Calculated properties

ZrO2(001) (monoclinic, fluorinated, bridging F: 7.5 nm⁻²), surface Zr atom (bonded to 4 O and 2 F; 1.1 Å below the surface's top heavy atom; one of 4 alike) by PBEsol ΔSCF on r2SCAN+rVV10 geometries (remark: its lab check passed, but had no case like this; its calibration, in a metal, may not carry over; less sure for a transition metal in a compound) => Zr 3d5/2 core-electron binding energy (CEBE) relative to vacuum after calibration to a single measured line 187.56 eV